formula; symmetry; system; method; remark; result
Zn and W co-doped wurtzite GaN (37.5% and 12.5% of cation sites, respectively); -; stress-free, one quasi-random Ga24Zn18W6N48 cell; LDA; not checked against measurements; "lattice parameter a 3.208 Å; unit-cell dimension along the c axis 5.188 Å"
clean rutile SnO2 (110) surface; -; ordered monolayer of the sulfonic acid C4H10O3S (R-SO3H → RSO3* + H*, R = butyl, H* on a surface anion); rev-vdW-DF2; "this kind of calculation missed its lab check; sensitive to the slab's thickness; at one density or more, not every molecule is bonded to the surface"; most stable coverage by energy per molecule (among 2.33, 3.11 and 4.66) 2.33 molecules/nm²
ZrN; Fm-3m; V_N–Ar complex; r2SCAN; "not checked against measurements; the small cell strains the interstitial, raising its energy"; "base-10 logarithm of the number of vacancies per host atom needed to bind half of the argon atoms at 100 °C -58.4; base-10 logarithm of the number of vacancies per host atom needed to bind half of the argon atoms at 400 °C -32.3; base-10 logarithm of the number of vacancies per host atom needed to bind half of the argon atoms at 800 °C -20.1"
rock-salt GaN co-doped with 16.7 at.% Li and 16.7 at.% Ta (cation basis); -; stress-free, one quasi-random Ga32Li8Ta8N48 cell; r2SCAN+rVV10; -; cell volume divided by the number of cation sites 19.39 Å^3
H-passivated Si(100)-2×1 surface made up of H–Si–Si–H dimers; -; "band of the Si-H stretch of SiH bonded to three Si (the higher in wavenumber of 2 such; one mode per cell) at the reacting site after the step Si-H* + Hf(NEt2)4 → Si-Hf(NEt2)3* + HNEt2, 1.2 nm² cell"; rev-vdW-DF2; "not checked against measurements; the product may have lower forms"; infrared band strength per cell for out-of-plane polarisation 11 km/mol
w-AlN; -; Hf-N pair (Hf_Al–N_i), charge +1, spin 1/2, about C1 symmetry, nucleus: N with 1 N at 1.34 Å, 2 Al at 1.86 to 1.93 Å and 1 Hf at 2.14 Å, part of the defect, 1.34 Å from the atom with the most spin; PBEsol on HSE06 geometries; -; "isotropic hyperfine parameter A_iso of ¹⁴N 4.37 MHz; ¹⁴N anisotropic hyperfine constant b (A∥ = a + 2b) 15.1 MHz; ¹⁴N NQCC -3.03 MHz; atomic spin population (Voronoi partitioning) 0.266 electrons"
amorphous Ga-Zn oxide (Ga:Zn = 1:2); -; O atom (neighbours Ga at 1.83 Å (which has 4 O), Ga at 1.83 Å (4 O), Ga at 2.08 Å (5 O)), defect-free, quenched sample 1, 1 eV broadening, energy scale calibrated to ZnO's measured peak; LAK with a full core hole on r2SCAN geometries; "such values missed their lab check; a learned potential made the glass"; "oxygen K-edge XAS onset (0.25 Mb cross-section threshold) 532.48 eV; spectral centroid Ec of the oxygen K-edge absorption in the range 528 to 548 eV 538.67 eV; photon energy of the 1st of 3 absorption maxima at the oxygen K edge 534.8 eV; O K-edge absorption peak energy (2nd of 3 peaks) 538.6 eV; energy of the 3rd of 3 peaks in the O K-edge XAS spectrum 541.9 eV"
thermal ALD of Ru on Ru(0001) from Ru(hfac)2(CO)2, then O3, then H2; -; doses: 10 Pa for 2 s then 100 Pa for 10 s then 100 Pa for 10 s, with 5 s purges, hfac: hexafluoroacetylacetonate; a mean-field microkinetic model on optB88-vdW//rev-vdW-DF2 (worse than guessing on published processes); "this model missed its lab check; the model has no sink for the precursor's carbon, so any that stays limits growth; self-limited growth"; "net GPC (Ru, 100 °C) 0.84 atoms/nm²; net GPC (Ru, 200 °C) 1.1 atoms/nm²; net GPC (Ru, 300 °C) 1.1 atoms/nm²; net GPC (Ru, 400 °C) 0.93 atoms/nm²"
hydroxylated monoclinic HfO2(-111) with 2.3 terminal and 2.3 bridging OH/nm²; -; reaction CoCp(CO)2 → Co(C5H5)(CO)* + CO (neutral ligand's displacement), 1.31 nm² cell; r2SCAN+rVV10; its electronic state is in doubt; "transition-state interatomic distance of the Co–O bond made in the reaction 2.17 Å; transition-state interatomic distance of the Co–C bond broken in the reaction 1.99 Å; lower bound on the imaginary mode frequency at the first-order saddle point 118 cm⁻¹"
hexagonal La2O3; -; Sn substitutional on La (SnLa), net spin 0 μB at charge -1 and 1 μB at charge -2, in a metastable form at charge -1; DD-r2SCAN; one charge is never the lowest (negative U); "mass-weighted structural difference ΔQ = (Σ mi ΔR_i²)^½ between charge states -1 and -2 9.69 amu^½ Å; max. atomic displacement, -1/-2 0.63 Å"
Si substituting for Al at the coincidence interface of Al3Sc(111) with Si-terminated 3C-SiC(111); -; one solute atom per 1.16 nm², matched at 4:13 surface cells, rotated by 13.9°, SiC strained by 4.1% and 4.1%; PBEsol; "the same calculation in r2SCAN missed its lab check; an idealized interface, with no sites tried inside the SiC; the conductor would break within itself first"; Rice-Wang change in work of separation per solute atom, solute on the Al3Sc fracture surface (negative if embrittling) -0.14 eV
CuAu-I ordered In0.5Ga0.5As; P-4m2; Ta substitutional on Ga (TaGa), net spin 0 μB at charge +2 and 1 μB at charge +1; r2SCAN; such values missed their lab check; "energy released on relaxing charge state +2 from the equilibrium geometry of charge state +1 to its own 0.11 eV; Huang–Rhys factor S for relaxation in charge state +2 from the geometry of charge state +1 5.2; effective phonon energy ħΩ in charge state +2, along the +2/+1 configuration coordinate 19 meV; energy released on relaxing charge state +1 from the equilibrium geometry of charge state +2 to its own 0.11 eV; Huang–Rhys factor S for relaxation in charge state +1 from the geometry of charge state +2 5.2; effective phonon energy ħΩ in charge state +1, along the +2/+1 configuration coordinate 20 meV"